DFT results

orthorhombic calcium zinc germanide CaZnGe (space group Pnma, No. 62) | r2SCAN | absorption of a small sphere in water (400 to 700 nm): 8.9 μm²/μm³ | absorption of a small sphere in water (700 to 1350 nm): 1.9 μm²/μm³